* AlMg3Zn (space group C2/m), (110) face, t_film = 4.2 Å: HSE06 (remark: doubtful: it includes the strain energy of another functional's geometry) surface energy per unit area 0.71 J m⁻²